DFT results

Compound  System  Functional  Remark  Result
reaction Si2H6* → SiH3SiH2* + H* on Si-terminated CoSi2(111) precovered with 2.7 Me-amd per nm²  1.49 nm² cell, Me-amd: N,N'-dimethylacetamidinate  harmonic transition-state theory on rev-vdW-DF2  this method missed its lab check on clean surfaces' barriers; the layer has a lower arrangement that the search missed  log10(k_1/s⁻¹), forward step, T = 200 °C 3.6; log10(k_1/s⁻¹), forward step, T = 300 °C 5.0; log10(k_1/s⁻¹), forward step, T = 400 °C 6.0; common logarithm of the reaction probability per surface collision from the gas phase at 300 °C, layer blocking not included -4.7
Mo(N(CH3)2)4* ⟶ Mo(N(CH3)2)3* + N(CH3)2* over Mo(110) with preadsorbed Zn at 14.3 atoms nm⁻²  A = 1.75 nm²  harmonic transition-state theory on r2SCAN+rVV10//rev-vdW-DF2  the same calculation in rev-vdW-DF2 missed its lab check on clean surfaces' barriers; DFT didn't follow the whole path; may be too fast, as any rise to the separated fragments isn't counted  log10(k_1/s⁻¹), forward step, T = 200 °C 5.8; log10(k_1/s⁻¹), forward step, T = 300 °C 6.3; log10(k_1/s⁻¹), forward step, T = 400 °C 6.7; log10 of the reactive uptake coefficient per gas-surface collision at T = 300 °C -2.1
reaction Rh(C2H4)2(Cp)* → Rh(C2H4)(Cp)* + C2H4* on Rh(111) precovered with 5.1 O per nm²  A = 1.57 nm²  harmonic transition-state theory on r2SCAN+rVV10//rev-vdW-DF2  the same calculation in rev-vdW-DF2 missed its lab check on clean surfaces' barriers; only an estimate, as no saddle converged; the slab's lower magnetic state isn't used; may be too fast, as any rise to the separated fragments isn't counted  log10(k_1/s⁻¹), forward step, T = 200 °C 0.0; log10(k_1/s⁻¹), forward step, T = 300 °C 2.6; log10(k_1/s⁻¹), forward step, T = 400 °C 4.4
the reaction CHCHCCHCH2CHC* → CCHCH2CHCCHC* + H* on Pt(111)  -  harmonic transition-state theory on r2SCAN+rVV10//rev-vdW-DF2  the same calculation in rev-vdW-DF2 missed its lab check on barriers  log10(k_1/s⁻¹), forward step, T = 200 °C 6.3; log10(k_1/s⁻¹), forward step, T = 300 °C 7.6; log10(k_1/s⁻¹), forward step, T = 400 °C 8.4; 300 °C reverse rate constant per site at unit coverages, log10(k/s⁻¹) 6.8
surface step MoO2Cl2* + SiI3* → MoO2Cl* + SiClI3* at MoSi2(110) in its tetragonal phase with mixed Mo/Si termination  -  harmonic transition-state theory on rev-vdW-DF2  this method missed its lab check on barriers  200 °C forward rate constant per site at unit coverages, log10(k/s⁻¹) 1.2; 300 °C forward rate constant per site at unit coverages, log10(k/s⁻¹) 3.2; 400 °C forward rate constant per site at unit coverages, log10(k/s⁻¹) 4.6; 300 °C reverse rate constant per site at unit coverages, log10(k/s⁻¹) 7.6
reaction MoO2Cl2* → MoO2Cl* + Cl* on Si-terminated Mo3Si(110) precovered with 7.4 Cl per nm²  A = 1.35 nm²  harmonic transition-state theory on r2SCAN+rVV10//rev-vdW-DF2  the same calculation in rev-vdW-DF2 missed its lab check on clean surfaces' barriers; the layer rearranges into a higher form than its reference, and a lower one may exist; the barrier may be too high, as the path starts above the reactants' lowest state; the saddle is mainly another motion than the bond's breaking; may be too fast, as any rise to the separated fragments isn't counted  log10(k_1/s⁻¹), forward step, T = 200 °C -4.8; log10(k_1/s⁻¹), forward step, T = 300 °C -1.7; log10(k_1/s⁻¹), forward step, T = 400 °C 0.5
the reaction Ir(EtCp)(cod)* + O* → Ir(cyclo[CCH2CH2CHCHCH2CH2CH])(EtCp)* + OH* on Ir(211)  cod: 1,5-cyclooctadiene  harmonic transition-state theory on r2SCAN+rVV10//rev-vdW-DF2  the same calculation in rev-vdW-DF2 missed its lab check on barriers; an adsorbate's ring lies on the surface, and has nearly left its metal; the barrier may be far too high, as the path may not begin at the reactant's lowest pose  200 °C forward rate constant per site at unit coverages, log10(k/s⁻¹) 3.7; 300 °C forward rate constant per site at unit coverages, log10(k/s⁻¹) 5.3; 400 °C forward rate constant per site at unit coverages, log10(k/s⁻¹) 6.4; 300 °C reverse rate constant per site at unit coverages, log10(k/s⁻¹) -8.4
the reaction Ru(Me-amd)2* → Ru(Me-amd)* + Me-amd* on Al/Ru-terminated RuAl(110)  Me-amd: N,N'-dimethylacetamidinate  harmonic transition-state theory on rev-vdW-DF2  this method missed its lab check on barriers; the barrier may be far too high, as the path may not begin at the reactant's lowest pose  log10(k_1/s⁻¹), forward step, T = 200 °C -5.9; log10(k_1/s⁻¹), forward step, T = 300 °C -2.5; log10(k_1/s⁻¹), forward step, T = 400 °C 0.0; 300 °C reverse rate constant per site at unit coverages, log10(k/s⁻¹) -1.5
the reaction Al(CH3CH(CH2)CH3)F2* → AlF2* + CH3CH(CH2)CH3* on Al-terminated Ni2Al3(10-11)  -  harmonic transition-state theory on optB88-vdW//rev-vdW-DF2  the same calculation in rev-vdW-DF2 missed its lab check on barriers  log10(k_1/s⁻¹), forward step, T = 200 °C 5.5; log10(k_1/s⁻¹), forward step, T = 300 °C 6.7; log10(k_1/s⁻¹), forward step, T = 400 °C 7.6; 300 °C reverse rate constant per site at unit coverages, log10(k/s⁻¹) 8.6; log10 of the reactive uptake coefficient per gas-surface collision at T = 300 °C 0.0
reaction Cu(hfac)(cod)* → Cu(CF3C(O)CC(CF3)O)(cod)* + H* on Al-terminated θ-CuAl2(001) precovered with 1.6 CH3CH(CH2)CH3 per nm²  1.83 nm² cell, cod: 1,5-cyclooctadiene, hfac: hexafluoroacetylacetonate  harmonic transition-state theory on RPBE//rev-vdW-DF2  the surface itself rearranges; an adsorbed state may be short-lived; it may split as it lands; the layer has a lower arrangement that the search missed; the layer rearranges into a lower form than its reference; may be too fast, as any rise to the separated fragments isn't counted  log10(k_1/s⁻¹), forward step, T = 200 °C -5.8; log10(k_1/s⁻¹), forward step, T = 300 °C -2.4; log10(k_1/s⁻¹), forward step, T = 400 °C 0.0
the reaction Ni(EtCp)2* → Ni(EtCp)* + (EtCp)* on Al/Ni-terminated NiAl(110) precovered with 7.3 CH3 per nm²  1.64 nm² cell  harmonic transition-state theory on r2SCAN+rVV10//rev-vdW-DF2  the same calculation in rev-vdW-DF2 missed its lab check on clean surfaces' barriers; the barrier may be too high, as the path starts above the reactants' lowest state; a lower path, on which other bonds change too, may exist; may be too fast, as any rise to the separated fragments isn't counted  log10(k_1/s⁻¹), forward step, T = 200 °C -15.7; log10(k_1/s⁻¹), forward step, T = 300 °C -10.8; log10(k_1/s⁻¹), forward step, T = 400 °C -7.3; common logarithm of the reaction probability per surface collision from the gas phase at 300 °C, layer blocking not included -22.7
the reaction Ru(EtCp)2* → Ru(EtCp)* + (EtCp)* on Ru(10-15) precovered with 11.8 H per nm²  1.69 nm² cell  harmonic transition-state theory on RPBE//rev-vdW-DF2  an adsorbate's ring lies on the surface, and has nearly left its metal; an adsorbed state may be short-lived; may be too fast, as any rise to the separated fragments isn't counted; the reactant is unbound in this method, so this means little  log10(k_1/s⁻¹), forward step, T = 200 °C 7.4; log10(k_1/s⁻¹), forward step, T = 300 °C 8.4; log10(k_1/s⁻¹), forward step, T = 400 °C 9.1
reaction Ni(acac)* → Ni* + acac* on Si-terminated NiSi2(111)  acac: acetylacetonate  harmonic transition-state theory on optB88-vdW//rev-vdW-DF2  the same calculation in rev-vdW-DF2 missed its lab check on barriers  log10(k_1/s⁻¹), forward step, T = 200 °C 10.7; log10(k_1/s⁻¹), forward step, T = 300 °C 11.1; log10(k_1/s⁻¹), forward step, T = 400 °C 11.5; 300 °C reverse rate constant per site at unit coverages, log10(k/s⁻¹) 11.4
the reaction Ti(CH3)Cl3* → Ti(CH3)Cl2* + Cl* on Si/Ti-terminated Ti5Si3(0001)  -  harmonic transition-state theory on RPBE//rev-vdW-DF2  the program warned about an electronic state; it probably has a faster way to split  log10(k_1/s⁻¹), forward step, T = 200 °C 11.1; log10(k_1/s⁻¹), forward step, T = 300 °C 11.3; log10(k_1/s⁻¹), forward step, T = 400 °C 11.6; 300 °C reverse rate constant per site at unit coverages, log10(k/s⁻¹) -3.3; log10 of the reactive uptake coefficient per gas-surface collision at T = 300 °C 0.0
reaction Co(iPr-amd)2* → Co(CH3CH(CH3)NC(CH3)NC(CH3)CH3)(iPr-amd)* + H* on Co/Si-terminated CoSi(100) precovered with 14.1 Si per nm²  1.56 nm² cell, iPr-amd: N,N'-diisopropylacetamidinate  harmonic transition-state theory on r2SCAN+rVV10//rev-vdW-DF2  the same calculation in rev-vdW-DF2 missed its lab check on clean surfaces' barriers; the surface itself rearranges; DFT didn't follow the whole path; the slab's lower magnetic state isn't used; may be too fast, as any rise to the separated fragments isn't counted; may be bound too weakly, as this method favours another spin  log10(k_1/s⁻¹), forward step, T = 200 °C -3.0; log10(k_1/s⁻¹), forward step, T = 300 °C -0.6; log10(k_1/s⁻¹), forward step, T = 400 °C 1.2; log10 of the reactive uptake coefficient per gas-surface collision at T = 300 °C -6.7
reaction SiH3N(CH3)2* → N(CH3)2* + SiH3* on Si-terminated C54-TiSi2(111) precovered with 3.7 N(CH3)2 per nm²  A = 1.36 nm²  harmonic transition-state theory on optB88-vdW//rev-vdW-DF2  the same calculation in rev-vdW-DF2 missed its lab check on clean surfaces' barriers; an adsorbed state may be short-lived; it may split as it lands; the layer rearranges into a higher form than its reference, and a lower one may exist; the barrier may be far too high, as the top wasn't joined to the reactant; no saddle, as the path falls straight to the products; may be too fast, as any rise to the separated fragments isn't counted  log10(k_1/s⁻¹), forward step, T = 200 °C -1.9; log10(k_1/s⁻¹), forward step, T = 300 °C 0.1; log10(k_1/s⁻¹), forward step, T = 400 °C 1.5